Calculated properties

| compound | symmetry | functional | result | experimental value |
|---|---|---|---|---|
| BaZn2O3 | Immm | HSE06 | calculated E$_{g}$ (direct) 3.75 eV | - |
| YMoO$_{3}$ | #62 | r2SCANh | calculated band gap 2.53 eV | - |
| Ti$_{3}$NiZn$_{2}$ | #123 | r2SCAN+rVV10 | average surface energy of the equilibrium crystal shape 2.124 J m⁻²; area fraction of the dominant facet family in the Wulff shape 42 %; equilibrium crystal shape (ECS) flatness 1.06; elongation ratio of the Wulff shape 1; Wulff crystal sphericity 0.96; 5 nm particle formation energy -0.026 eV/atom | - |
| TiNb | #65 | r2SCAN | modulus of rigidity (G) 33 GPa; Young modulus 91 GPa | Ti0.5Nb0.5 (alloy, β, Im-3m): Young's modulus = 85 GPa (polycrystal, annealed 800 C, water quenched) |
| CdZn$_{4}$S$_{5}$ | #82 | r2SCAN | atomic volume 20.6 Å3/atom | - |
| Gd(CN$_{2}$)Cl | #11 | r2SCAN+U ΔSCF, scaled to measurement | predicted lowest Ce³⁺ 4f → 5d excitation energy 3.49 eV | - |
| Ag$_{2}$HfF$_{6}$ | #189 | r2SCAN | atomic volume 12.4 Å3/atom | - |
| defect chalcopyrite ZnGa$_{2}$Te$_{4}$ | - | HSE06 | calculated band gap 1.80 eV | band gap = 1.35 eV (defect chalcopyrite, 298 K, structure assignment uncertain) |